Compound & System & Method & Remark & lg(r$_{net}$ / s⁻¹) per site, competing pathways excluded, T = 150 °C & lg(r$_{net}$ / s⁻¹) per site, competing pathways excluded, T = 250 °C & lg(r$_{net}$ / s⁻¹) per site, competing pathways excluded, T = 350 °C & lg(r$_{net}$ / s⁻¹) per site, competing pathways excluded, T = 450 °C \\
\hline
methylated amorphous SiO2 (a model of SiOCH), with 2.8 Si-CH3 and 1.4 OH per nm² & reaction O-H* + BCl3 → O-BCl2* + HCl, 1.45 nm² cell, gas at 10 Pa & transition-state theory on ωB97M-V//r2SCAN+rVV10 & r2SCAN+rVV10 missed its lab check on sticking probabilities; one patch of a glass that a learned potential made; the slab may have a lower form & -2.1 & -1.7 & -1.4 & -1.1 \\